Calculated properties

Crystal; Symmetry; Case; Theory; Substitution energy [eV]
MgCa₂O₃; P-3m1, No. 164; P_O defect (next to 3 Ca and 3 Mg), 1 in 12; PBEsol; 7.4